First-principles data

crystal & symmetry & case & method & remark & result \\
\hline
otherwise hydrogen-covered silicon (110) face & - & band of the antisymmetric Ge-H stretch of GeH3 bonded to Si (2 modes per cell) at the reacting site after the step Ge2H6(g) → GeH3* + GeH3* (at two top atoms that face each other across a trough (bare Si and bare Si)), lateral cell size 1.3 nm² & r2SCAN+rVV10 & not checked against measurements; the product may have lower forms & IR intensity per cell with the field normal to the surface 1.7 km/mol \\
Pt$_2$Al$_3$ & P-3m1 & free-standing 0.8 nm thick (10-10) film, 7 atomic layers, Al-terminated on both sides, T = 300 K, transport along [1-210] & r2SCAN & not checked against measurements & ballistic electrical conductance per unit width with a rigid -0.2 eV shift of the Fermi level 3.22 G₀/nm; ballistic electrical conductance per unit width with a rigid -0.1 eV shift of the Fermi level 2.95 G₀/nm; ballistic electrical conductance per unit width with a rigid +0.1 eV shift of the Fermi level 2.51 G₀/nm; ballistic electrical conductance per unit width with a rigid +0.2 eV shift of the Fermi level 3.81 G₀/nm \\
molybdenum (110) (clean starting surface, added hydrogen coverage 10.7 nm⁻²) & - & recoil ejection of MoH from the surface, collective kick of the MoH unit (shared ligands in) along the surface normal, outward, 10 Mo–Mo, 2 Mo–H and 2 H–Mo bonds to the surface, Mo at −1.06 Å relative to the highest atom, 0.84 nm² cell, 0 K & r2SCAN & - & average Bader charge on the bonded H neighbours prior to recoil -0.42 e; average Bader charge on the bonded Mo neighbours prior to recoil 0.16 e \\
GaN & - & Ca$_\text{Ga}$–Si$_\text{Ga}$ center, charge 0, C1 symmetry, local vibrational mode: the highest of 9, mainly a stretch of N-Si & HSE06 at r2SCAN's lattice & - & vibrational frequency in the harmonic approximation 882 cm-1 \\
alpha-cristobalite SiO$_2$ (101) surface carrying 4.9 × 10¹⁴ single silanols/cm² & - & band of the Si-O stretch of O bonded to Ge and Si (mixed with the bend of OH bonded to Ge; Ge-O stretch of O bonded to Ge and Si; 2 modes per cell) at the reacting site before the step Ge-O-H* + Hf(NMe2)4 → Ge-O-Hf(NMe2)3* + HNMe2 (earlier: GeCl4 binds at O-H and loses Cl as HCl, then H2O replaces the grafted group's Cl with OH, releasing HCl (three times)), lateral cell size 1.6 nm² & rev-vdW-DF2 & not checked against measurements & IR intensity per cell with the field normal to the surface 330 km/mol \\
loss of one H atom from adsorbed HCOOH to the Ir(111) surface, leaving COOH* and H*, at a CH$_2$CHCH$_2$ precoverage of 2.9 per nm² & - & simulation cell of 1.03 nm² in the surface plane & optB88-vdW//rev-vdW-DF2 & the same calculation in rev-vdW-DF2 missed its lab check on clean surfaces' barriers & activation energy from the adsorbed reactant 0.79 eV; reverse activation barrier from the separately adsorbed products 1.44 eV; transition-state energy relative to that on the clean surface, both referenced to the gas phase 0.16 eV \\
the reactant complex of the gas-phase ligand exchange Nb((CH3)3CN)(N(CH3)2)3 + BCl3 → Nb((CH3)3CN)(N(CH3)2)2Cl + BCl2N(CH3)2 & - & singlet & ωB97X-D3(BJ) & - & r_B–N (bond formed during the reaction) 1.55 Å; B-N MBO (bond formed on reaction) 0.89 \\
PtSe$_2$ monolayer supported on a polar α-In$_2$Se$_3$-like In$_2$Te$_3$ monolayer & - & 2×2 on √3×√3R30° supercell, mismatch taken by the polar layer, difference toward-PtSe$_2$ minus away-from-PtSe$_2$ dipole & rev-vdW-DF2 with spin-orbit coupling & not checked against measurements & Δ[⟨φ⟩(PtSe$_2$ atoms) − ⟨φ⟩(polar-layer atoms)] 0.715 V \\
bare Al(111) surface & - & ordered monolayer of the carboxylic acid C19H38O2 (R-COOH → RCOO* + ½ H2, R = octadecyl), Γ = 3.63 molecules nm⁻², 1/cell & rev-vdW-DF2 & not checked against measurements & work function of the surface without the monolayer 4.28 eV \\
a-InGaZnO (In:Ga:Zn = 1:1:4) & - & Zn atom (bonded to 4 O; 4.00 Å from the defect) at an O vacancy with one H 4.2 Å away (charge -1; as H on metal; the missing O was bonded to 1 In and 3 Zn; the metals nearest to the vacant site are Ga at 1.5 Å, In at 1.8 Å, Zn at 2.5 Å, Zn at 2.6 Å and Zn at 3.3 Å) & LAK on r2SCAN geometries & such values missed their lab check; a learned potential made the glass; metals trap two of the electrons, and in HSE06 such forms are almost never as stable as charge +1 & ⁶⁷Zn quadrupole coupling constant (C_Q) 16.0 MHz \\
free-standing (111) slab of monoclinic (P21/c) Hf$_{0.5}$Zr$_{0.5}$O$_2$ with 6 cation layers & - & Hf–Zr alternating planes, no adsorbates, 2 Y_Hf + 1 V_O / 49 Å², dopants in cation layer 2 counted from the surface & PBEsol on r2SCAN+rVV10 geometries & not checked against measurements & E$_{sol}$ (from bixbyite Y$_2$O$_3$, releasing m-HfO$_2$) 0.094 eV per Y; ΔE$_{vac}$(doped) − ΔE$_{vac}$(undoped) with ΔE$_{vac}$ taken as dopant-side face minus far face -0.73 eV \\
gaseous ZnEt2 & - & name: diethylzinc (DEZ) & binary-encounter-Bethe (BEB) theory on G0W0 levels//ωB97X-D3(BJ) & not checked against measurements & electron energy at the ionization cross section maximum 76 eV \\